1. trigonal HfGe₂SiO₈ (P3): DFT (PBEsol) electron effective mass m* 0.82 m0
2. orthorhombic Ir₂PtCuAl₈ (C222), under uniaxial strain of +2.4% in the [001] direction, other dimensions fixed: DFT (PBEsol) (remark: doubtful: the average over energy may be far from the value at the Fermi level itself, and can even change the other way) density of states within about 0.4 eV of the Fermi energy 0.434 states/eV per atom
3. trigonal ordered Cd₀.₂₅Zn₀.₇₅S (P3m1), uniaxially strained by -2.4% along [11̄00]: Stillinger-Weber (force field) ΔE vs. the undeformed cell 3.236 meV/atom, uniaxial stress σ (positive in tension) -1.921 GPa
4. germanium monoxide, freestanding sheet: rSCAN ionization potential (IP) 5.9 eV